Calculated properties

compound, symmetry, method, remark, result, expt.
NiSrAs2, Cmcm, r²SCAN, -, formation energy -0.81 eV/atom, -
SnMnLi2Se4, Pc, HSE, -, calculated least direct gap 2.58 eV; calculated band gap with spin-orbit coupling 2.52 eV, SnMnLi2Se4 (orthorhombic): band gap 2.03 eV
BaPtBi, P-6m2, "r2SCAN, with independent particles", -, film's extinction coefficient k at 365 nm 1.78; film's refractive index n at 365 nm 2.62, -
Ni2YSi2, I4/mmm, r2SCAN+rVV10, -, density 5.94 g/cm³; energy above competing phases -59 meV/atom; cohesive energy 5.64 eV/atom; states at Fermi level 0.60 per eV per atom, -
Dy2NiPtO6, P21/c, r2SCAN+U, 4f moments left out, magnetic moment 0.20 μB/atom, -
NaLa2IrO6, P21/c, r²SCAN, -, bulk modulus 114 GPa, -
Hg3Te2Br2, I213, DD-r2SCANH with spin-orbit coupling, -, excess of the least direct gap over the band gap by DD-r2SCANH 0.05 eV, -
GaZnPS, R3m, "derived from AMSET without the carriers' screening of phonons (r2SCAN's bands fitted to HSE06's, with spin-orbit coupling), and from the phonons' Boltzmann equation (r2SCAN+rVV10)", -, peak figure of merit with electrons at 900 K for the lattice scaled from 300 K 0.274, -